Calculated properties

crystal  space group  system  theory  remark  result
ZnSe  F-43m  Ca on Zn's site at the intrinsic stacking fault on (111), charge 0  PBEsol on r2SCAN geometries  not checked against measurements  segregation energy (on the site nearest the fault plane, negative if bound) -0.092 eV
organosilicate glass (SiCOH) with two methyl groups to three Si (modelled as Si27C18O45H54)  -  one Xe atom, at one cell's lowest site, centred 2.93 Å from the nearest atom of the undisturbed glass, closest contact Xe to H 3.29 Å, at rest  r2SCAN+rVV10  the glass is a bond-switching model  Bader charge of Xe 0.04 e; largest displacement of an atom of the glass 0.72 Å; strain energy of the glass 0.06 eV
the gas-phase dissociation Ir(OMe)⁻ → Ir + OCH3⁻  -  -  ωB97M-V//ωB97X-D3(BJ)  not checked against measurements; a ground state's spin is unsure  dissociation energy at 0 K 2.61 eV
Al  Fm3̄m, No. 225  uniaxial strain ⊥ (111), zero transverse strain  r2SCAN  -  true tensile stress (at 1.2% tensile strain) 1.77 GPa; true tensile stress (at 3% tensile strain) 4.07 GPa; true tensile stress (at 6% tensile strain) 7.09 GPa; true tensile stress (at 9% tensile strain) 9.32 GPa; true tensile stress (at 12% tensile strain) 10.9 GPa; true tensile stress (at 15% tensile strain) 11.9 GPa
CH₂ adsorbed on the Si-terminated TiSi(210) surface (b < c < a)  -  -  optB88-vdW//rev-vdW-DF2  the same calculation in rev-vdW-DF2 missed its lab check  formation energy (against CH4(g) and H2(g)) 0.65 eV
gaseous Mo(NH2NH)(OH)Cl4  -  -  ωB97X-D3(BJ)  -  dipole moment 4.06 D
gaseous Ca(allyl)2  -  name: bis(allyl)calcium  ωB97M-V without VV10//ωB97X-D3(BJ)  not checked against measurements  mean static electronic polarizability 16.7 Å³
α-Al₂O₃  R3̄c, No. 167  As dopant on an Al site, defect charge q = 0, orientation-averaged  HSE06 (partly with r2SCAN force constants) + T-matrix and Boltzmann transport  the same calculation in r2SCAN missed its lab check  threshold defect concentration (lowering the lattice thermal conductivity at 300 K by 10%) 2.6e+19 cm⁻³; threshold defect concentration (lowering the lattice thermal conductivity at 300 K by 50%) 4.8e+20 cm⁻³
Cu  Fm-3m  cleavage through a sheet of Ir on Cu sites in the (111) plane, 4.52 Ir per nm² or 1 per 4 primitive cells of the plane, neutral cell, cut between atomic planes 2.06 Å apart  r2SCAN+rVV10 on r2SCAN geometries  the same calculation in r2SCAN missed its lab check  change in the relaxed work of separation per Ir atom (its segregation energy from the crystal to the new surface, negative if it embrittles) 0.33 eV; relative change in the relaxed work of separation (from the pure crystal's) 6.4 %
the gas-phase dissociative electron attachment e⁻ + MoH(CO) → Mo(CO)⁻ + H  -  -  CCSD(T)//ωB97X-D3(BJ)  not checked against measurements; a ground state's spin is unsure  thermochemical threshold energy at 0 K 1.83 eV
Co₆ZrGe₆  P6/mmm, No. 191  r2SCAN-relaxed structure  PBEsol + Boltzmann transport with a constant mean free path  the same calculation in r2SCAN missed its lab check; so anisotropic that a polycrystal's value can lie far from the mean  ordinary weak-field Hall coefficient at 295 K (negative if electron-like) (field along a) 0.756 ×10⁻¹⁰ m³/C; ordinary weak-field Hall coefficient at 295 K (negative if electron-like) (field along c) 5.26 ×10⁻¹⁰ m³/C; ordinary weak-field Hall coefficient at 295 K (negative if electron-like) (averaged over directions) 2.26 ×10⁻¹⁰ m³/C
acid dissociation equilibrium C₆H₈O₇ ⇌ H⁺ + C₆H₇O₇⁻ in aqueous solution  -  ligand, in any protonation state: citrate  LC-ωPBE-D3(BJ)/SMD//B3LYP-D4 with no outer waters and a literature proton hydration energy  the same calculation in ωB97M-V/SMD missed its lab check; the method's mean absolute error on like measurements is 3.8 log units  pKa at 25 °C 5.6
CoSi₂  Fm3̄m, No. 225  free-standing (111) slab, 3.07 nm thick,, 30 atomic layers, Si termination top and bottom, bulk-truncated d_12(Si–Co) = 0.77 Å, ordered O adatoms (8.2 nm⁻²) on the top face only  r2SCAN  -  relaxed interlayer spacing (layers 1 and 2 from the top) 0.757 Å; relaxed interlayer spacing (layers 2 and 3 from the top) 0.829 Å; relaxed interlayer spacing (layers 3 and 4 from the top) 1.463 Å
amorphous HfO₂ surface bearing 6.7 OH groups per nm²  -  butylamine adsorbed, lateral cell area 1.19 nm², under 10 Pa of gas  transition-state theory on HSE06-D3(BJ)//r2SCAN+rVV10  not checked against measurements; one patch of a glass that a learned potential made  log10 of the equilibrium fractional coverage by the intact molecule, ignoring reactions (250 °C) -0.2
otherwise Cl-passivated Si(001)-(2 × 1) surface  -  reaction In(CH3)3(g) → In(CH3)2* + CH3* (dissociative adsorption) at the two atoms of one dimer (bare Si and bare Si), periodic cell with a 2.36 nm² cross section  RPBE//r2SCAN+rVV10  not checked against measurements  reaction energy (from the separated reactants to the product) -2.22 eV
Y₃Ge₄  Cmcm, No. 63  structure optimized with r2SCAN, axes chosen so that c > b > a  HSE06  -  mean Fermi velocity 6.33 ×10⁵ m/s
amorphous Si₃N₄ with surface densities of 4.3 NH₂ and 4.3 NH per nm²  -  reaction N-H* + HfCp(NMe2)3 → N-Hf(C5H5)(NMe2)2* + HNMe2 (HfCp(NMe2)3 = (cyclopentadienyl)tris(dimethylamido)hafnium) at a full inhibitor layer of CF3COOH (bound by CF3COOH + NH2* → C2O2F3* + NH3; 3.4 per nm²), less one molecule per cell,, lateral cell area 1.16 nm², under 10 Pa of gas  transition-state theory on HSE06-D3(BJ)//r2SCAN+rVV10  not checked against measurements; an unconfirmed saddle; its edge-sharing tetrahedra may be unusually reactive; one patch of a glass that a learned potential made; the slab has a lower form; with estimated vibrations  Arrhenius activation energy of the reaction from the adsorbed state (250 °C) 1.71 eV; log10 of the rate constant of the reaction from the adsorbed state in s⁻¹ (250 °C) -7.7; log10 of the reverse rate constant in s⁻¹ (250 °C) 10.9; log10 of the reaction probability per collision (250 °C) -18.8
F⁻-induced Si–Si bond scission in the silicon model cluster Si(SiH₃)₂(OH)–SiH₃ in water  -  1 further explicit water, etchant at 1 mol/L, associative path  ωB97M-V/SMD//B3LYP-D4  this method missed its lab check; B3LYP-D4 and ωB97M-V disagree, so the saddle may be misplaced; with so few waters the separated reactants lie too high, so the etchant seems too reactive  gas-phase electronic part of the Gibbs energy barrier at 25 °C -18.2 kJ/mol; continuum solvation part of the Gibbs energy barrier at 25 °C 42.7 kJ/mol; zero-point part of the Gibbs energy barrier at 25 °C -0.1 kJ/mol; thermal enthalpy part of the Gibbs energy barrier at 25 °C -2.7 kJ/mol; entropic (-TΔS) part of the Gibbs energy barrier at 25 °C 8.7 kJ/mol
RuSi  Pm3̄m, No. 221  randomly distributed substitutional Si on Ru sites, concentration 6% on the ruthenium sublattice, 2.8 per 100 sites overall  r2SCAN on PBEsol geometries  -  rough share of the projected density of states at the Fermi level (on Si) 25 %; rough share of the projected density of states at the Fermi level (on Ru) 75 %
surface reaction AlH(CH₃)₂Cl(ads) + RhCl₂(ads) → Al(CH₃)₂Cl(ads) + RhHCl₂(ads) on Al/Rh-terminated RhAl(110)  -  -  rev-vdW-DF2  this method missed its lab check; a bond is so stretched that an adsorbate may be little more than its pieces; close to its periodic image, so may depend on the cell's size; only an estimate, as no saddle converged; further bonds break past the saddle  activation barrier from the separately adsorbed reactants 0.74 eV
amorphous InGaZnO4 (cooled at 3 K/ps)  -  O atom (bonded to 1 In, 1 Ga and 1 Zn; 2.88 Å from the defect) at an O vacancy holding one H (charge -1; as H on metal; the missing O was bonded to 1 In, 1 Ga and 1 Zn; nearest metals In at 1.7 Å, Ga at 1.8 Å, Zn at 2.1 Å, Zn at 2.8 Å and Ga at 3.1 Å)  LAK on r2SCAN geometries  such values missed their lab check; a learned potential made the glass; metals trap two of the electrons, and in HSE06 such forms are almost never as stable as charge +1  quadrupole coupling C_Q of ¹⁷O 3.14 MHz
He + Si system (two neutral atoms in free space)  -  lowest-energy electronic solution found, vs. two non-interacting atoms  scalar-relativistic LDA  not checked against measurements  interaction energy (0.25 Å apart) 464.9 eV; interaction energy (0.3 Å apart) 329.7 eV; interaction energy (0.35 Å apart) 245.6 eV; interaction energy (0.4 Å apart) 187.6 eV; interaction energy (0.45 Å apart) 144.3 eV; interaction energy (0.5 Å apart) 111.0 eV
CsCl-type ZnAu  -  -  LAK  not checked against measurements; the lattice has imaginary phonons at 295 K in one or more functionals  ballistic conductance per area (across the (001) plane) 0.909 ×10¹⁵ S/m²; ballistic conductance per area (across the (110) plane) 0.890 ×10¹⁵ S/m²; ballistic conductance per area (across the (111) plane) 0.927 ×10¹⁵ S/m²; ballistic conductance per area (mean over all planes) 0.903 ×10¹⁵ S/m²
2H-WSe2  P63/mmc  interstitial P, with the pure elements as reservoirs  r2SCAN+rVV10 with HSE06 band edges  a lower state may be missing; not checked against measurements  formation energy with Fermi level in mid gap 2.57 eV; most stable charge with Fermi level in mid gap -1 e
the gas-phase dissociative ionization e⁻ + B2(OH)4 → HOB(OH)B(O)OH + H⁺ + 2 e⁻  -  parent molecule: tetrahydroxydiboron  ωB97M-V//ωB97X-D3(BJ)  not checked against measurements  thermochemical threshold energy at 0 K 17.98 eV
amorphous Ga-Zn oxide (Ga:Zn = 2:1)  -  O atom (bonded to 3 Ga at 1.85 to 1.97 Å), defect-free, quenched sample 2  r2SCAN with semicore states  such values missed their lab check; a learned potential made the glass  quadrupole coupling C_Q of ¹⁷O 5.14 MHz
antipolar orthorhombic (Pbca) Hf0.25Zr0.75O2 with uncompensated vacancies on 6.25% of the O sites  -  stress-free, one quasi-random Zr24Hf8O60 cell  PBEsol  not checked against measurements  calculated band gap (counting any defect levels) 1.2 eV
Al₂Cu  I4/mcm, No. 140  Ga dopant on an Al site, chemical-potential range limited by precipitation of the pure elements or by vacancies forming spontaneously, without other compounds as competing phases  RPBE on r2SCAN geometries  not checked against measurements  solution energy (Cu-rich, Ga from bulk Ga) -0.06 eV; solution energy (Al-rich, Ga from bulk Ga) 0.17 eV
dissociative electron attachment to gas-phase WBr₂ yielding WBr⁻ + Br  -  -  ωB97M-V//ωB97X-D3(BJ)  not checked against measurements; includes a large, rough spin-orbit shift; a ground state's spin is unsure  thermochemical threshold energy at 0 K 2.11 eV
amorphous Ga-Zn oxide (Ga:Zn = 1:5)  -  H atom (neighbours Zn at 1.58 Å (which has 2 O), Ga at 1.85 Å (4 O); nearest O at 2.48 and 2.56 Å) at an O vacancy holding one H (charge 0; as H on metal; the missing O was bonded to 1 Ga and 3 Zn; nearest metals Ga at 1.7 Å, Zn at 2.1 Å, Zn at 2.1 Å, Zn at 2.5 Å and Ga at 3.2 Å)  HSE06 on r2SCAN geometries  not checked against measurements; a learned potential made the glass; this form is never the stable one in HSE06  isotropic ¹H hyperfine coupling 39.1 MHz; principal ¹H hyperfine value (smallest in size) 36.8 MHz; principal ¹H hyperfine value (middle in size) 38.3 MHz; principal ¹H hyperfine value (largest in size) 42.3 MHz
amorphous In-Ga-Zn oxide (In:Ga:Zn = 4:2:3)  -  O atom (bonded to 1 In and 2 Ga at 1.84 to 2.12 Å), defect-free, quenched sample 5  LAK on r2SCAN geometries  such values missed their lab check; a learned potential made the glass  quadrupole coupling C_Q of ¹⁷O 4.98 MHz
Cl at the Σ5 (210)[001] symmetric tilt grain boundary in fcc Ir  -  1.21 solute atoms per nm²  PBEsol  the same calculation in r2SCAN missed its lab check  segregation energy from its most stable site in bulk Ir (negative if bound) (most stable site) -1.78 eV